At the PBE0-D3(BJ)//ωB97X-D3(BJ) level, the gas-phase dissociative ionization e⁻ + MgCp2(OH2) → MgCp(OH2) + Cp⁺ + 2 e⁻ (remark: not checked against measurements) shows a 0 K thermochemical threshold energy of 11.48 eV. At the rev-vdW-DF2 level, the band of the rock of CH3 bonded to Si (mixed with the antisymmetric Si-C stretch of CH3 bonded to Si; the 2nd highest in wavenumber of 3 such; 2 modes per cell) at the reacting site after the step Ge-H* + SiMe3(NMe2) → Ge-SiMe3* + HNMe2 on H-terminated Ge(111) (one H per surface Ge atom) (1.2 nm² cell) (remark: the product may have lower forms) shows a harmonic band position averaged over modes with intensities as weights of 732 1/cm. At the r²SCAN level, Mo at the grain boundary of a Σ3 (112)[1-10] symmetric tilt bicrystal of fcc Cu (substituting for Cu, 1.6 solute atoms per nm²) shows a shortest molybdenum-copper distance of 2.56 Å, a Q_Bader of solute Mo of 0.58 e and a normal expansion relative to the clean grain boundary of 0.04 Å. At the rev-vdW-DF2 level, CH3 adsorbed on Ru/Si-terminated CsCl-type RuSi(110) precovered with 8.2 CH3 per nm² (0.97 nm² cell) (remark: the surface itself rearranges; the layer rearranges into a higher form than its reference, and a lower one may exist) shows a net atoms-in-molecules (AIM) charge of the adsorbate of -0.27 e, a Δφ on adsorption of -0.16 eV and a highest harmonic wavenumber of the adsorbate of 3052 1/cm.